First-principles data

According to r2SCAN+rVV10, the (11-20) MgScS2 surface (R-3m) (3.6 Å slab) has a density of states within about 0.2 eV of the Fermi level of 0.846 states/eV per atom.

According to HSE03, the (110) surface of NiAu3 (P4/mmm) (8.2 Å film) (remark: doubtful) has a density of states within about 0.2 eV of the Fermi level of 0.490 states/eV per atom.

At the GGA-PBEsol level, the (110) Zr2MoCu surface (P4/mmm) (9.4 Å slab) shows a density of states within about 0.2 eV of the Fermi level of 1.013 states/eV per atom.

At the r²SCAN level, the (010) surface of MgAu3Zn4 (C2/m) (3.6 Å film) (remark: doubtful) shows a density of states within about 0.2 eV of the Fermi level of 0.332 states/eV per atom.

According to r²SCAN, the (10-10) Ti2Al surface (P6_3/mmc) (11.7 Å slab) has a density of states within about 0.2 eV of the Fermi level of 1.311 states/eV per atom.

According to HISS, a (10-10) film of AuBi (thickness: approx. 12 Å) has a density of states within about 0.2 eV of the Fermi level of 0.320 states/eV per atom.

According to HSE03, the (11-20) Sr2NiCu3Si2 surface (P3m1) (8.1 Å slab) has a density of states within about 0.2 eV of the Fermi level of 0.360 states/eV per atom.

At the r²SCAN level, the (110) Sc4FeZn3 surface (P4/mmm) (6.8 Å slab) shows a density of states within about 0.2 eV of the Fermi level of 0.815 states/eV per atom, a spin polarisation near the Fermi level of -10.53 % and a largest spin moment on one atom of 2.714 μB.

According to GGA-PBEsol, the (110) LuNiAl2 surface (Cmcm) (11.1 Å slab) has a density of states within about 0.2 eV of the Fermi level of 0.645 states/eV per atom.

According to r²SCAN, CrIr4 (I4/m) has a density of states within about 0.2 eV of the Fermi level of 0.906 states/eV per atom.

According to GGA-PBEsol, a (10-10) film of Sr6RhSb2 (≈8-Å-thick layer with the outermost Sr substituted by Na, indices in the ordered crystal's lattice basis) has a density of states within about 0.2 eV of the Fermi level of 0.454 states/eV per atom.

At the GGA-PBEsol level, the (110) surface of Ru2PtNiAl4 (P4/mmm) (10.6 Å film) (remark: doubtful) shows a density of states within about 0.2 eV of the Fermi level of 0.500 states/eV per atom.

According to GGA-PBEsol, the (100) alpha-VIr surface (Cmmm) (5.8 Å slab) has a density of states within about 0.2 eV of the Fermi level of 1.283 states/eV per atom.

According to HSE06, the (10-11) Ti2In2N surface (R-3m) (10.8 Å slab) has a density of states within about 0.2 eV of the Fermi level of 0.422 states/eV per atom.

At the GAM level, the (11-20) surface of K2PdNiH6 (P-3m1) (8.4 Å film) shows a density of states within about 0.2 eV of the Fermi level of 0.055 states/eV per atom.

At the r2SCAN+rVV10 level, the (100) face of chromium diphosphide (CrP2) (C2/m) (10.6 Å slab) shows a density of states within about 0.2 eV of the Fermi level of 0.385 states/eV per atom.